Calculated properties

A Hf atom (bonded to 5 O at 1.99 to 2.25 Å, 1 F at 2.11 Å and 1 Pt at 3.20 Å; bonded to the added F; 3.0 Å into the monoclinic HfO2(010) from the electrode's outer plane) at F on O's site (2.4 Å into the monoclinic HfO2(010) from the electrode's outer plane) in a stack of monoclinic HfO₂(010) between platinum(111) electrodes was studied in LAK ΔSCF on r2SCAN geometries (remark: atoms' shifts narrowly missed their lab check; one small model of the interface; the oxide's binding energies are probably too high), where its Hf 4f binding-energy shift from gaseous HfF₄ (Fermi-level reference for the solid, vacuum-level reference for the gas) equals -8.66 eV.
A Hf atom (bonded to 6 O at 2.05 to 2.23 Å and 1 N at 2.17 Å; bonded to the added N; 2.7 Å into the monoclinic HfO2(001) from the electrode's outer plane) at interstitial N (1.4 Å outside the electrode's outer plane) in a stack of TiN(111)/m-HfO₂(001)/TiN(111) stack was studied in PBEsol ΔSCF on r2SCAN geometries (remark: atoms' shifts narrowly missed their lab check; one small model of the interface; a final state screened by an electron from the metal, up to 1 eV under the poorly screened one; the oxide's binding energies are probably too high), where its Hf 4f binding-energy shift from gaseous HfF₄ (Fermi-level reference for the solid, vacuum-level reference for the gas) equals -8.72 eV.
A Hf atom (bonded to 5 O at 2.07 to 2.72 Å and 1 C at 2.20 Å; bonded to the added C; 2.7 Å into the monoclinic HfO2(001) from the electrode's outer plane) at C on O's site (1.5 Å outside the electrode's outer plane) in a stack of monoclinic HfO2(001) between Ti3AlC(001) electrodes was studied in LAK ΔSCF on r2SCAN geometries (remark: atoms' shifts narrowly missed their lab check; one small model of the interface; atoms move off their sites; the stack's own moments are left out; a final state screened by an electron from the metal, up to 1 eV under the poorly screened one; the oxide's binding energies are probably too high), where its Hf 4f binding-energy shift from gaseous HfF₄ (Fermi-level reference for the solid, vacuum-level reference for the gas) equals -9.00 eV.
A Hf atom (bonded to 5 O at 2.01 to 2.07 Å; bonded to the added O; 2.8 Å into the amorphous HfO2 from the electrode's outer plane) at O on N's site (0.9 Å outside the electrode's outer plane) in a stack of TaN(001)/amorphous HfO₂/TaN(001) with an excess of 4.8 O atoms nm⁻² was studied in LAK ΔSCF on r2SCAN geometries (remark: atoms' shifts narrowly missed their lab check; one small model of the interface; the stack has a lower, rebuilt form; a final state screened by an electron from the metal, up to 1 eV under the poorly screened one; the oxide's binding energies are probably too high), where its Hf 4f binding-energy shift from gaseous HfF₄ (Fermi-level reference for the solid, vacuum-level reference for the gas) equals -8.27 eV.